DFT results

Q: What does rVV10 give for trigonal sulfur (P3$_{2}$21) (uniaxial strain ε = +1.5% along [0001]) (remark: doubtful: it relaxed to a cell whose proportions differ from the given one's by over 8%)?
A: The strain energy per atom is 1.975 meV atom⁻¹ and the σ$_{uniaxial}$ (tensile > 0) is 1.818 GPa.

Q: What does SevenNet-l3i5 (machine-learned potential) give for SrMgAgSn2 (I-4m2) (-3% uniaxial strain along [001])?
A: The strain energy per atom is 2.737 meV atom⁻¹ and the σ$_{uniaxial}$ (tensile > 0) is -1.074 GPa.

Q: What does PBEsol give for β-silicon nitride (P6$_{3}$/m) ((0001)-plane biaxial strain: +1.5%, cell clamped out of plane)?
A: The strain energy per atom is 8.567 meV atom⁻¹ and the average in-plane normal stress (+ tensile, − compressive) is 8.502 GPa.

Task: estimate the PET-OMAD-S (machine-learned potential) result for tetragonal Ge$_{3}$Sn (P$\bar{4}$m2) ((001)-plane biaxial strain: +1%, cell clamped out of plane).
Answer: strain energy per atom 1.916 meV atom⁻¹ and average in-plane normal stress (+ tensile, − compressive) 1.177 GPa

Q: What does r²SCAN give for trigonal GeO$_{6}$SiSn (P312) ((0001)-plane biaxial strain: -4.5%, cell clamped out of plane)?
A: The strain energy per atom is 87.92 meV atom⁻¹ and the average in-plane normal stress (+ tensile, − compressive) is -36.13 GPa.

Task: estimate the HISS result for tetragonal Co$_{2}$MgTa (P4/mmm) (-0.8% isotropic strain within the (001) plane) (remark: doubtful).
Answer: strain energy per atom 1.439 meV atom⁻¹ and average in-plane normal stress (+ tensile, − compressive) -1.980 GPa

Q: What does PET-OMAD-S (machine-learned potential) give for tetragonal Pd$_{2}$Ti (I4/mmm) (uniaxial strain ε = +1% along [100])?
A: The strain energy per atom is -0.250 meV atom⁻¹ and the σ$_{uniaxial}$ (tensile > 0) is -0.439 GPa.

Task: estimate the PBEsol result for Cd3Hg2S4Te (Imm2) (-1.5% biaxial strain in the (100) plane).
Answer: strain energy per atom 2.957 meV atom⁻¹ and average in-plane normal stress (+ tensile, − compressive) -1.191 GPa

Task: estimate the BEEF-vdW result for cadmoselite (cadmium selenide) (uniaxial strain ε = +1% along [1$\bar{1}$00]).
Answer: strain energy per atom 0.267 meV atom⁻¹ and σ$_{uniaxial}$ (tensile > 0) 0.381 GPa

Q: What does mBEEF give for Ga2AlN3 (I-4m2) (-0.75% biaxial strain in the (110) plane)?
A: The strain energy per atom is 1.034 meV atom⁻¹ and the average in-plane normal stress (+ tensile, − compressive) is -2.290 GPa.

Q: What does SCAN+rVV10 give for monoclinic zirconium triselenide (P2$_{1}$/m) (-1.5% isotropic strain within the (001) plane)?
A: The strain energy per atom is 4.510 meV atom⁻¹ and the average in-plane normal stress (+ tensile, − compressive) is -1.944 GPa.

Q: What does PET-OMat-S (machine-learned potential) give for rhombohedral Ca$_{2}$Pd$_{3}$Si (R$\bar{3}$m) ((11$\bar{2}$0)-plane biaxial strain: +2%, cell clamped out of plane)?
A: The strain energy per atom is 9.488 meV atom⁻¹ and the average in-plane normal stress (+ tensile, − compressive) is 3.899 GPa.